crystal & space group & case & functional & density of states within about 0.2 eV of the Fermi level [states/eV per atom] & spin polarisation near the Fermi level [%] & largest spin moment on one atom [μB] \\
\hline
HfNbMn₂ & P4/mmm & (110) surface plane, 8.7 Å slab & MVS & 0.743 & -27.57 & 3.001 \\